DFT results

MgAuBi (P4/nmm); PET-OMat-S (machine-learned potential); lowest zone-centre optic mode frequency (negative when imaginary) -38.45 cm^-1
rhombohedral Si5C3Ge2 (#160); r²SCAN (remark: doubtful: it includes the strain energy of another functional's geometry); formation enthalpy 0.82 eV/atom
monoclinic ordered Ta0.75Nb0.25C (#12), +1% uniaxial strain along [001]; LDA; density of electronic states g(E) within roughly 0.2 eV on either side of the Fermi level 0.341 states/eV per atom
monoclinic TaV2ReS8 (#10); LDA; density of electronic states g(E) within roughly 0.4 eV on either side of the Fermi level 0.586 states/eV per atom
Y2Sc3Ga2N7 (Imm2); GGA-PBE; formation enthalpy -1.22 eV/atom
orthorhombic ordered SnSe1.5Te0.5 (#31); LDA; density of electronic states g(E) within roughly 0.4 eV on either side of the Fermi level 0.243 states/eV per atom
tetragonal HfZr2TiS8 (#111); GGA-PBE; formation enthalpy -1.33 eV/atom
monoclinic Mn3NiCu2Al6 (#10), at 4.5 GPa; GGA-PBE; cell volume per atom 12.6 A^3/atom